First-principles data

| Compound | Space group | Theory | Magnetization M [μ_B/atom] |
|---|---|---|---|
| Ir2RhCo2 | P-3m1, trigonal | DFT-r2SCAN | 0.79 |